Calculations on orthorhombic ordered Rb₀.₅Li₀.₅Br [Immm] (under uniaxial strain of +1.5% in the [100] direction, other dimensions fixed) with DD-r²SCANH yield a calculated band gap of 7.26 eV.
Calculations on orthorhombic Na₂ZnSiS₂Se₂ [Fmm2] (-1.2% (010) biaxial strain) with r²SCAN yield a static dielectric constant of 7.0.
With MACE-MPA-0 (machine-learned potential), we obtain for tetragonal Sc₄In₂O [I4/mmm] a lowest optical phonon at the zone centre (negative if imaginary) of 79.63 cm⁻¹.
With r²SCAN, we obtain for rhombohedral In₂Al₅As₄P₃ [R3m] ((0001)-plane biaxial strain: +1%, cell clamped out of plane) a lowest optical phonon at the zone centre (negative if imaginary) of 35.93 cm⁻¹, a mean electronic relative permittivity of 8.589 and a long-wavelength refractive index (mean over directions) of 2.931.